Simulation summary

Q: What does LAK give for AgZn₅ (space group F-43m, #216) (remark: doubtful: it includes the strain energy of another functional's geometry)?
A: The total-energy difference E − E_P-62m is 48.98 meV per atom.